Simulation summary

SrRhBN (space group P4/nmm) | DFT-r2SCAN | mean Bader basin volume (Sr): 16.6 Å³ | mean Bader basin volume (Rh): 17.2 Å³ | mean Bader basin volume (B): 5.5 Å³ | mean Bader basin volume (N): 17.6 Å³